First-principles data

Calculations on the etch step (*Si)2SiF2 + H2O(g) → (*Si)SiF2(OH) + *SiH (H2O breaking the Si-Si back bond; once the site has reacted with 1 F2) on Si(111):F (1 F per top Si) (simulation cell of 1.15 nm²) with HSE06-D3(BJ)//r2SCAN+rVV10 with a ωB97M-V cluster correction (remark: r2SCAN+rVV10 missed its lab check on barriers; a higher saddle may lie on the way; an adsorbed atom starts beneath the surface; other bonds change too; the saddle covers only a later part of the step; the saddle covers only part of the step) yield a backward activation energy Ea,b of 1.55 eV.